Simulation summary

According to rev-vdW-DF2, an ordered monolayer of the alkyne C12H5F17 (R-C≡CH → RCC* + ½ H2, R = 1H,1H,2H,2H-perfluorodecyl) on clean silver (111) surface (remark: not checked against measurements; a small difference, which magnifies errors) has a ΔE per added molecule (2.32 → 2.78 molecules/nm², ΔE < 0 favorable) of -1.0 eV and a ΔE per added molecule (2.78 → 3.47 molecules/nm², ΔE < 0 favorable) of -0.9 eV.

According to r²SCAN, an additional atom of sodium in tungsten silicide (WSi₂) (I4/mmm) (kick-out configuration on an Si site) has a μ(Na) of 0 Bohr magnetons, an Ω_rel of 22.8 Å^3, a closest Na-Si contact of 2.22 Å and a closest Na-W contact of 2.50 Å.

At the r2SCAN+rVV10 level, the band of the C-C stretch of CH3 bonded to C (mixed with the N-C stretch of CH3 bonded to N; the higher in wavenumber of 2 such; 2 modes per cell) at the reacting site after the step N-H* + Hf(NEtMe)4 → N-Hf(NEtMe)3* + HNEtMe on α-cristobalite SiO₂(101) slab bearing 4.9 NH₂ per square nanometer of surface (1.6 nm² surface cell) (remark: such values missed their lab check in r2SCAN+rVV10; one of several forms of this termination; the product may have lower forms) shows an intensity-weighted harmonic frequency ΣI_iω_i/ΣI_i of 1022 cm-1.

According to rev-vdW-DF2 on r2SCAN+rVV10 geometries, the reaction Si-N + HBr → Si-Br + H-N of one molecule with one Si-N bond in amorphous SiBCN with 8 at.% H (Si₂₈B₂₄N₅₄C₈H₁₀ model) (one representative 1.67 Å bond, attacked Si coordinated by 3 N and 1 C, leaving N by 3 Si at 124° and 140° to that bond) (remark: the same calculation in r2SCAN+rVV10 missed its lab check on reaction energies; the glass is a bond-switching model; other bonds change too; this glass's gap and easiest reactions may be those of defects; the attacked bond doesn't fully break) has a reaction energy relative to the gas-phase molecule and the pristine glass (negative = exothermic) of 4.63 eV.

At the HSE06 ΔSCF on r2SCAN+rVV10 geometries level, an N atom (in C9H24N3Ti; bonded to 2 C and Ti; one of 3 alike) of the adsorbed product of the step O-H* + Ti(NEtMe)4 → O-Ti(NEtMe)3* + HNEtMe on hydroxylated anatase TiO₂(001) at a terminal OH coverage of 4.7 nm⁻² (θ = 0.78 nm⁻²) (remark: not checked against measurements; the real surface's full reconstruction is left out; the product may have lower forms) shows a core-level N 1s binding-energy shift (relative to N bonded to 2 C and Ti in gaseous Ti(NEtMe)4) of 0.18 eV.

According to B3LYP-D4/C-PCM with 12 explicit outer waters, the water-solvated [Pb(C₂H₄NO₂)(OH)(H₂O)] complex (seesaw, singlet, ligand bound by 1 amine N and 1 carboxyl O; ligand, in any protonation state: glycinate) has an average distance from lead to the coordinated amino nitrogen of 2.497 Å, a ⟨r(Pb–O_carboxyl)⟩ of 2.510 Å, a mean bond length ⟨Pb–OH⟩ of 2.273 Å, a mean Pb–O(water) bond distance of 2.624 Å, a number of H-bonds donated by the solute to the outer waters of 4 and a H-bond count with outer waters (solute as acceptor) of 5.

At the RPBE on r2SCAN geometries level, Ir impurity in Al₃Ni₂ (P-3m1) (element-rich limits at μ_i = μ_i(pure element) or where a vacancy formation energy reaches zero, other compounds neglected) (remark: the same calculation in r2SCAN missed its lab check) shows an activation energy for Ni-vacancy-mediated diffusion at equilibrium under Ni-rich conditions, referenced to the most stable site of 4.77 eV and an equilibrium activation energy Q for diffusion via Ni vacancies in the Al-rich limit, measured from its lowest-energy site of 3.29 eV.

At the r2SCAN+rVV10 level, the reaction Si-O + HF → Si-F + H-O of one molecule with one Si-O bond in amorphous La2Si2O7 (at one 1.64 Å bond picked for a low product, with the attacked Si bonded to 4 O, and the leaving O to 1 Si and 2 La at angles of 96° and 108° to the bond, in the product) (remark: a learned potential made the glass; other bonds change too) shows a q_Bader(attacked Si) of 3.20 e, an AIM charge on the departing oxygen atom of -1.36 e, a partial charge (Bader) on the molecule's F of -0.88 e and a QTAIM charge of the transferred H atom of 0.63 e.

At the ωB97M-V/SMD//B3LYP-D4 level, the fourth transition state in the aqueous cleavage of the Si-N bond of Si(NH2)F2-N(SiH3)2 (a cluster model of silicon nitride) by F⁻ with NH4⁺ (3 further explicit waters, etchant at 1 mol/L, its parts already together, associative path; at this point: H transfer) shows a bond order (Wiberg) of the Si–N linkage to the departing fragment of 0.51, an intrinsic atomic orbital partial charge on the central silicon atom of 1.89 e and an IAO atomic charge on the departing N atom of -1.19 e.

At the RPBE//r2SCAN+rVV10 level, the reaction 1/2 S2(g) → S(surface) on S adsorbed on clean TiN(100), coverage 16.8 nm⁻² (0.71 nm² supercell) (remark: not checked against measurements; a rebuilt layer, which a real surface needn't reach; the slab may be too thin) shows a cumulative average reaction energy up to this coverage, starting from zero of -0.39 eV and a mean energy of reaction for raising the coverage from 11.2 per nm² to this value of 0.16 eV.

At the HISS level, a native oxygen interstitial (Oᵢ) in hexagonal lanthanum(III) oxide (overall spin moment 0 μB when the defect charge is +2, 1 μB when it is +1, metastable arrangement when it is +1) (remark: one charge is never the lowest (negative U); this method missed its lab check) shows a (2+/+) charge transition level above the VBM of 1.77 eV and a (2+/+) charge transition level below the CBM of 4.12 eV.

At the HISS + transition-state theory with a kT/h prefactor level, a Si dangling bond with three Si back-bonds near the SiO₂/Si₀.₇₅Ge₀.₂₅(001) interface, the Si₀.₇₅Ge₀.₂₅ strained to Si (0.8 Å into the Si0.75Ge0.25 from interface 2, total charge +1, reaction: Si-F → bare Si + F in a nearby bond) (remark: one path at one site in one model; the products have a lower arrangement; not checked against measurements) shows a log10 k_reverse (s⁻¹) at 125 °C of -2.8 and a log10 k_reverse (s⁻¹) at 400 °C of 3.9.

According to r2SCAN+rVV10//rev-vdW-DF2, HfH(NH₂)Cl₂* dissociation into HfHCl₂* and NH₂* on the Hf/N-terminated HfN(100) surface (remark: the same calculation in rev-vdW-DF2 missed its lab check) has an activation energy from the adsorbed reactant of 1.62 eV.

At the r2SCAN+rVV10 level, an isolated Co atom on Cu(100) precovered with 1/4 monolayer of Cl (remark: the added element's arrangement is assumed) shows a shortest interatomic distance to Cl at the top of the lowest hopping barrier of 2.20 Å, a saddle-point height over the outermost atom of the clean surface, lowest-energy hopping path of 0.25 Å, an atoms-in-molecules (AIM) charge at the saddle point of the minimum-barrier hop of 0.71 e and a size of the adatom's Hirshfeld spin moment at the activated state of the easiest hop of 1.97 Bohr magnetons.

At the rev-vdW-DF2 level, surface decomposition of SiBrI₃* to SiBrI₂* + I* on the Si termination of Mo₅Si₃(110) (remark: the barrier may be too low, as DFT didn't follow the whole path) shows a stretched Si-I bond length in the TS geometry (bond breaking) of 3.23 Å, a TS imaginary mode frequency with a frozen slab (absolute value) of 29 cm-1, a net adsorbate charge at the transition state from Bader analysis of -0.72 e and a ΔZPE‡ (forward) of -0.02 eV.

According to LAK on r2SCAN geometries, an In atom (bonded to 6 O; to 5 O without the defect; 3.84 Å from the defect) at an O vacancy holding one H (charge -1; as H on metal; the missing O was bonded to 1 In and 2 Ga; nearest metals Ga at 1.8 Å, Ga at 2.0 Å, In at 2.4 Å, Ga at 2.8 Å and In at 3.1 Å) in amorphous ternary oxide containing indium and gallium in a mole ratio of 2 to 1 (remark: such values missed their lab check, which had only other elements; a learned potential made the glass; it may ionize in a larger cell; metals trap two of the electrons, and in HSE06 such forms are almost never as stable as charge +1) has a ¹¹⁵In nuclear quadrupole coupling constant (C_Q) of 304 MHz.